Zr8Sn15TcO47F (space group P1) by r²SCAN (remark: the magnetic order is undecided) -> magnetization M 0.03 μ_B/atom
Sr₃PbSe₄ (space group P4/nmm) by r2SCAN+rVV10 -> cell volume per atom 30.1 Å³/atom
WSi₂N₄ (space group R3m), C(N) defect by a hydrogen-like model (on r2SCAN+rVV10's band mass) (remark: a hydrogen-like estimate) -> acceptor transition level of the dopant relative to the valence-band maximum 0.17 eV, deepest defect level measured from the nearest band edge 0.17 eV
GdAl₂₃GeSi₅O₄₈ (space group P1) by r²SCAN -> shear modulus of elasticity 107 GPa, modulus of elasticity 272 GPa
PdP₂ (palladium diphosphide) (space group C2/c) by HSE06 with spin-orbit coupling where it matters, at 300 K -> density of states effective mass of holes calculated with the HSE06 hybrid functional 2.94 m0
RuTaO₄ (space group Cmmm) by r²SCAN (remark: the magnetic order is undecided) -> site magnetic moment (max.) 0.67 μ_B, magnetization 0.18 T, absolute value of the spin polarization at E_F 79 %, ferromagnetic stabilization energy relative to the lowest competing magnetic order 3.2 meV per magnetic atom
HgGaO₂ (space group C2/m) by r²SCAN -> cell volume per atom 14.2 Å³/atom
Ni₃InSnS₂ (space group P2/m) by r²SCAN -> volumetric mass density 6.96 g/cm^3, formation energy with respect to competing phases 13 meV per atom, cohesive energy 4.08 eV per atom, DOS(E_F) 0.50 per eV per atom
Ca₆Cu₅AuBiP₅ (space group P6̄2m) by r2SCANh -> magnetization M 0.00 μ_B/atom
NiAu6Zn (space group Fm-3m) by r²SCAN -> volumetric mass density 16.70 g/cm^3, formation energy with respect to competing phases 64 meV per atom, cohesive energy 3.34 eV per atom, DOS(E_F) 0.32 per eV per atom
KBiTe₂ (space group R3̄m) by r2SCAN+rVV10 -> cell volume per atom 36.4 Å³/atom
LaSiO₃F (space group P6̄2c) by a calculation of Ce³⁺'s light (r2SCAN+U ΔSCF and a learned potential's force constants) (remark: in a strongly distorted host) -> bandwidth of each component of the Ce³⁺ emission doublet at 300 K 301 meV
Zr₂TaC₂N(011̄3) surface (space group P3̄m1) by r²SCAN -> surface energy γ 2.01 J/m²
LiAlGe (space group F-43m), elements: metals by r²SCAN -> formation energy E_f of the most favorable swap defect between two different elements 1.51 eV
Ta₂O₅ (tantalum pentoxide) (space group C222₁) by r²SCAN -> bulk elastic modulus 210 GPa
alpha-copper(II) orthovanadate (space group P1̄) by r2SCAN+U+rVV10 -> volumetric mass density 4.59 g/cm^3, formation energy with respect to competing phases 11 meV per atom [measured: density 4.5 g/cm³ (mcbirneyite, calculated from X-ray cell)]